DFT results

HfO2 (amorphous, 6.7 surface F per nm²), tricarbonyl(2,3-dimethylbutadiene)ruthenium adsorbed, supercell area 1.19 nm², p_gas = 10 Pa / transition-state theory on rev-vdW-DF2//r2SCAN+rVV10 (remark: not checked against measurements; one patch of a glass that a learned potential made; the slab has a lower form) / log10(θ) at adsorption-desorption equilibrium for the intact molecule, 250 °C, reactions ignored -7.1